Calculated properties

optB86b-vdW gives Pb incorporated on the Sb sublattice in AgCuSb in #129 (sublattice concentration 1/8) an electronic DOS in a window of about ±0.4 eV centered on the Fermi energy of 0.320 states/eV per atom.
HISS gives SrCa₂Au in #123 an electronic DOS in a window of about ±0.4 eV centered on the Fermi energy of 0.737 states/eV per atom.